Calculated properties

Task: estimate the r2SCAN with semicore states result for a Ga atom (bonded to 5 O at 1.83 to 2.03 Å) in a-GaZnO (Ga:Zn = 5:1) (defect-free, quenched sample 5) (remark: such values missed their lab check; a learned potential made the glass).
Answer: nuclear quadrupole coupling constant C_Q of ⁷¹Ga 19.7 MHz

Task: estimate the DD-r2SCAN result for Mo in an interstitial position (Mo_i) in zinc-blende GaAs (net spin 1 μB at charge +1 and 0 μB at charge 0) (remark: such values missed their lab check).
Answer: E_rel (q = +1, from the q = 0 geometry) 0.17 eV, Huang–Rhys factor in charge state +1, starting from the geometry of charge state 0 12, effective phonon energy ħΩ in charge state +1, along the +1/0 configuration coordinate 14 meV, E_rel (q = 0, from the q = +1 geometry) 0.17 eV, Huang–Rhys factor in charge state 0, starting from the geometry of charge state +1 11 and effective phonon energy ħΩ in charge state 0, along the +1/0 configuration coordinate 15 meV

Q: What does transition-state theory on HSE06//r2SCAN+rVV10 with r2SCAN+rVV10's prefactor give for an isolated Cr adatom on Cl-passivated Si(111) with one Cl per top-layer Si atom (remark: the same calculation in r2SCAN+rVV10 missed its lab check on barriers; the adatom is metastable, as it's lower once it enters or rearranges the surface; the program warned about an electronic state)?
A: The surface-diffusion hop rate per path, lowest-barrier direction, 25 °C is 1.3e+11 s⁻¹.

Task: estimate the rev-vdW-DF2//r2SCAN+rVV10 result for the etch step (*O)SiF3 + FNO(g) → *ONO + SiF4(g) (FNO breaking the last Si-O back bond; once the site has reacted with 2 HF) on (101) surface of α-cristobalite SiO2 with a single-silanol density of 4.9 nm⁻² (1.63 nm² cell) (remark: not checked against measurements).
Answer: adsorption energy of the pre-reaction complex (negative if exothermic) -0.50 eV, E(separated products) − E(separated reactants) -0.09 eV, E(adsorbed products) − E(separated reactants) -0.22 eV and desorption energy E_des of the volatile product 0.12 eV